Formula	Space group	System	Theory	Remark	Result
monoclinic ordered PtS1.5Se0.5	Cm, no. 8	isolated sheet, 2 layers thick	HSE06+D3	doubtful	IP 6.45 eV
tetragonal SrLa4Pt4	I4/m, no. 87	-	r2SCAN+D3(BJ)	-	D(E) averaged from about 0.2 eV below to about 0.2 eV above E_F 0.615 states/eV per atom